DFT results

When a neutral Mg atom on Ga's site in H-covered GaN(0001)-2×2 with N adatoms (1.05 nm² cell) is calculated with HSE06-D3(BJ)//r2SCAN+rVV10 (remark: r2SCAN+rVV10 missed its lab check; the dopant has lost some of that site's bonds; the polar slab has an unscreened field), the segregation energy from the fifth atomic layer to the top atomic layer (a site that bears an adatom) (negative if favourable) is -1.36 eV.

When monolayer SnTe (SnS type) (ε_armchair = +4%, zigzag axis fixed, relaxed from a polar configuration) is calculated with r2SCAN+rVV10 (remark: not checked against measurements), the valence band maximum relative to the vacuum above (at 0.80 of the way from Γ to X) is -4.407 eV and the E_CBM(0.80 Γ→Y) − E_vac (top side) is -3.324 eV.

We ran transition-state theory on rev-vdW-DF2 on r2SCAN+rVV10 geometries on one H2O molecule in hydrogenated amorphous silicon carbonitride (SiCN:H) with 39% H (modelled as Si36N22C28H54) (remark: not checked against measurements; the glass is a bond-switching model; for the intact gas, which may also react with the glass; uncertain by an order of magnitude or more; a real film may be far more permeable) and found that its common logarithm of the infinite-dilution permeability in mol m⁻¹ s⁻¹ Pa⁻¹ at T = 200 °C (median of 5 supercells) is -16.8 and its common logarithm of the infinite-dilution permeability in mol m⁻¹ s⁻¹ Pa⁻¹ at T = 400 °C (median of 5 supercells) is -16.2.

We ran r2SCAN-D4//ωB97X-D3(BJ) (ωB97X-V for some structures) on the gas-phase reaction Ru(C2H5)Cp(CO)2 + SiH(NH2)3 → RuH(C2H5)(CO)2 + Si(NH2)3(cyclo[CHCHCHCHCH]) (second reactant: a molecular model of a hydride on nitride; surface modeled: silicon nitride) (remark: not checked against measurements) and found that its reaction enthalpy ΔH_r (298 K) is 155.5 kJ mol⁻¹.

When an O atom (neighbours Ga at 1.87 Å (which has 4 O), In at 2.14 Å (6 O), In at 2.25 Å (6 O), In at 2.33 Å (6 O)) in amorphous InGaZnO4 (cooled at 270 K/ps) (defect-free, quenched sample 3, 1 eV broadening, energy scale calibrated to ZnO's measured peak) is calculated with r2SCAN with a full core hole (remark: not checked against measurements; a learned potential made the glass), the oxygen K-edge photoabsorption cross section at peak 1 of 3 is 1.24 Mb, the oxygen K-edge photoabsorption cross section at peak 2 of 3 is 1.15 Mb and the oxygen K-edge X-ray absorption cross section at peak 3 of 3 is 0.31 Mb.

We ran optB88-vdW//r2SCAN+rVV10 on the reaction [C2H3O2]* + HfCp(NMe2)3 → NMe2* + [C2H3O2]Hf(C5H5)(NMe2)2 (HfCp(NMe2)3 = (cyclopentadienyl)tris(dimethylamido)hafnium) at a full inhibitor layer of acetic acid (bound by AcOH + OH* → C2H3O2* + H2O; 3.4 per nm²) on amorphous SiO2 with 4.1×10¹⁴ OH/cm² (surface cell area 1.45 nm²) (remark: not checked against measurements; an unconfirmed saddle; one patch of a glass that a learned potential made; the slab has a lower form) and found that its apparent barrier (transition state vs. separated reactants) is -0.15 eV and its activation barrier relative to the adsorbed state is 0.87 eV.

We ran GGA-PBEsol on the band of the antisymmetric N-H stretch of weakly hydrogen-bonded NH2 bonded to Si (5 modes per cell) at the reacting site before the step N-H* + Hf(NEtMe)4 → N-Hf(NEtMe)3* + HNEtMe on β-Si3N4(0001) surface terminated with 6.0 NH2 and 6.0 NH per nm² (1.5 nm² surface cell) (remark: such values missed their lab check in r2SCAN+rVV10) and found that its intensity-weighted average harmonic wavenumber is 3509 cm^-1.

We ran r2SCAN-D4//ωB97X-D3(BJ) on gaseous Mn(CO)2⁻ (triplet, anion of: dicarbonylmanganese) (remark: the quintet is spin-contaminated, so the true gap may differ much; a ground state's spin is unsure) and found that its electronic energy of the S = 2 state relative to the S = 1 state is 0.07 eV.

When the initial uptake of MoCl5 after the inhibitor 1-octanethiol (100 Pa; a full layer wherever it stays) on bare Mo(110) versus amorphous SiO2 with 4.1 OH per nm² (precursor at 10 Pa) is calculated with transition-state theory on r2SCAN+rVV10 (no better than guessing on published processes) (remark: this method missed its lab check on sticking probabilities; first steps on ideal surfaces, not a film's selectivity; one patch of a glass that a learned potential made; the slab has a lower form; this approach missed its lab check on selectivity; uptake on Mo(110) is rough; uptake on SiO2 may be too low), the log10 of the uptake rate ratio of Mo(110) to SiO2 at 250 °C is -18.2, the log10 of the uptake rate ratio of Mo(110) to SiO2 at 400 °C is -14.2 and the log10 of the uptake rate ratio of Mo(110) to SiO2 at 550 °C is -11.7.

When In on Ba's site in tetragonal BaTiO3 (P4mm) is calculated with G₀W₀@r2SCAN + r2SCAN relaxation energies (remark: the perfect host is probably unstable at 0 K; the host's gap is unsure; not converged with the cell's size; not checked against measurements), the (+/0) charge transition level above the VBM is 2.44 eV and the acceptor ionization energy (0/-) is 2.46 eV.

We ran PBE0-D3(BJ)//ωB97X-D3(BJ) on the capture of a free electron by vapor-phase TiCl(OH) with dissociation to TiCl⁻ + OH (remark: not checked against measurements) and found that its thermochemical threshold at 0 K is 4.13 eV.

When the aqueous-phase transformation of octahedral [GaF3(H2O)3] into trigonal bipyramidal [GaF3(H2O)2] (both singlets) (liquid water as the balancing species) is calculated with r2SCAN-D4/SMD//B3LYP-D4 with no outer waters (remark: not checked against measurements), the standard free energy change ΔG° at 25 °C is 11.6 kJ mol⁻¹.

We ran transition-state theory on optB88-vdW//r2SCAN+rVV10 on the reaction [C4H12NSi]* + Mo(NtBu)2(NMe2)2 → NMe2* + [C4H12NSi]Mo(NtBu)2(NMe2)* (Mo(NtBu)2(NMe2)2 = bis(tert-butylimido)bis(dimethylamido)molybdenum) at a full inhibitor layer of bis(dimethylamino)dimethylsilane (bound by SiMe2(NMe2)2 → SiC4H12N* + C2H6N*; 1.1 per nm²) on bare TiN(100) (1.78 nm² cell, gas at 10 Pa) (remark: not checked against measurements; its electronic state is in doubt; with estimated vibrations) and found that its log10 of the rate constant from the adsorbed state in s⁻¹ at 250 °C is -18.2.

We ran GGA-PBEsol on Al0.75Sc0.25N with 6.25% cation-site Ge doping compensated by 2.08% cation-site vacancies in the layered-hexagonal (h-BN-type) phase, layers held planar (fully relaxed, single Al32Sc12Ge3N48 SQS) (remark: not checked against measurements) and found that its a-axis lattice constant is 3.402 Å and its lattice parameter c is 4.267 Å.

When an In atom (bonded to 5 O; 2.73 Å from the defect) at interstitial H (charge +1; as a hydroxyl; nearest metals Zn at 2.5 Å, Zn at 2.6 Å, Ga at 2.7 Å, In at 2.7 Å and In at 2.9 Å) in amorphous In-Ga-Zn-O (In:Ga:Zn = 2:2:1) is calculated with r²SCAN (remark: such values missed their lab check, which had only other elements; a learned potential made the glass), the C_Q(¹¹⁵In) is 220 MHz and the electric-field-gradient (EFG) asymmetry η is 0.81.

When dissociative electron attachment to gas-phase FeOCl2 yielding Cl⁻ and FeOCl is calculated with r2SCAN-D4//ωB97X-D3(BJ) (remark: not checked against measurements; the double hybrid and the other functionals disagree; a ground state's spin is unsure), the thermochemical threshold at 0 K is -0.67 eV.

When a rutile TiO2 supercell (16 formula units) with 1 Ca substituting for Ti and 2 F for O (stress-free P1 cell, most stable atomic arrangement found, axes from the ideal rutile unit cell (a ≤ b)) is calculated with DFT-LDA (remark: not checked against measurements; the rutile cell can't hold a distortion that may lower it; undoped rutile TiO2 comes out much too soft; includes local shifts around the defects), the average a-axis polar displacement of titanium atoms is 0.004 Å, the mean Ti polar displacement ⟨u_b⟩ is 0.010 Å and the mean Ti polar displacement ⟨u_c⟩ is 0.010 Å.

When the reaction Ru(tmm)(CO)3 → Ru(tmm)(CO)2* + CO* (Ru(tmm)(CO)3 = tricarbonyl(trimethylenemethane)ruthenium) at a full inhibitor layer of pivalic acid (bound by tBuCOOH → C5H9O2* + ½ H2; 3.4 per nm²) on Cu(111) (clean surface) (in-plane cell area 1.48 nm², pressure of the gas 10 Pa) is calculated with transition-state theory on r2SCAN+rVV10 (remark: not checked against measurements; an unconfirmed saddle; the inhibitors move aside, over an unknown barrier; with estimated vibrations), the Arrhenius activation energy at 250 °C, relative to the adsorbed state is 1.87 eV, the log₁₀ of the Arrhenius prefactor for the surface reaction starting from the adsorbed state, in s⁻¹, at 250 °C is 13.0, the log10 of the rate constant from the adsorbed state in s⁻¹ at 250 °C is -5.0, the log10 of the rate constant of the reverse reaction in s⁻¹ at 250 °C is 3.7 and the log10 of the site-normalised forward rate (s⁻¹) at 250 °C, reverse step neglected is -15.0.

We ran HSE on interstitial H near the interface of GeO2 on Ge(001) (0.8 Å into the amorphous GeO2 from interface 1, bonded to 1 O at charge +1, bonded to 1 O at charge -1) (remark: one site in one model; a metastable level; includes a wider rearrangement of the stack; the H stays a proton, with its electrons on the stack's own atoms; this method missed its lab check; includes rebonding) and found that its charge transition level above the Ge VBM for -1 → 0, at the fixed geometry of the initial charge state is -0.07 eV, its lattice relaxation energy following the vertical -1 → 0 transition is 0.45 eV and its ΔQ (0/-1) is 7.3 amu^½ Å.

When Me-amd* + BH* formation from BHN(C(CH3)(NCH3))(CH3)* on a (0001)-oriented Ru surface (Me-amd: N,N'-dimethylacetamidinate) is calculated with harmonic transition-state theory on rev-vdW-DF2 (remark: this method missed its lab check on barriers), the log10(k_f/s⁻¹) at 200 °C is 2.5, the log10(k_f/s⁻¹) at 300 °C is 4.6, the log10(k_f/s⁻¹) at 400 °C is 6.1 and the log10 of the backward rate constant in site⁻¹ s⁻¹ at 300 °C and unit coverages is 8.6.

We ran HSE06 + Boltzmann transport with a constant mean free path on LuIr3B2 (P6/mmm) (r²SCAN geometry) (remark: not checked against measurements) and found that its transverse Lorentz-force magnetoresistance Δρ/ρ (mean over three axes, B × MFP = 100 T nm) is 1.6 %, its transverse Lorentz-force magnetoresistance Δρ/ρ (mean over three axes, B × MFP = 1000 T nm) is 53 %, its longitudinal Lorentz-force magnetoresistance Δρ/ρ_0 (three-axis mean, B × mean free path = 100 T nm) is 0.66 % and its longitudinal Lorentz-force magnetoresistance Δρ/ρ_0 (three-axis mean, B × mean free path = 1000 T nm) is 11 %.

We ran ωB97X-D3(BJ) on the transition state for the gas-phase silylation reaction SiHCl3 + Si2Cl6 → SiHCl2SiCl3 + SiCl4 (singlet reaction channel) and found that its interatomic distance R(Si-Cl) of the incipient bond is 2.18 Å and its Mayer's bond order for the nascent silicon-chlorine bond is 0.80.

When an O atom (bonded to 4 In; 3.13 Å from the defect) at interstitial H (charge +1; as a hydroxyl; nearest metals In at 2.5 Å, In at 2.5 Å, In at 2.7 Å, In at 2.8 Å and In at 2.9 Å) in amorphous In2O3 is calculated with LAK on r2SCAN geometries (remark: such values missed their lab check; a learned potential made the glass; the sign means little, as η is near 1), the ¹⁷O quadrupole coupling C_Q (eQV_zz/h) is 1.73 MHz.

When electron-impact cracking of CH2=NH gas to HCNH⁺ + H + 2e⁻ (parent molecule: methanimine) is calculated with r2SCAN-D4//ωB97X-D3(BJ), the thermochemical threshold at 0 K is 11.17 eV.